r2SCAN meta-GGA predicts that Mg4Pd15Bi (No. 123) has an intensity reflection coefficient at 450 nm of 61 %, an intensity reflection coefficient at 550 nm of 61 %, an intensity reflection coefficient at 633 nm of 61 % and an intensity reflection coefficient at 650 nm of 61 %.

r2SCAN meta-GGA gives Ti5RhPt2 (No. 115) an intensity reflection coefficient at 450 nm of 53 %, an intensity reflection coefficient at 550 nm of 55 %, an intensity reflection coefficient at 633 nm of 57 % and an intensity reflection coefficient at 650 nm of 56 %.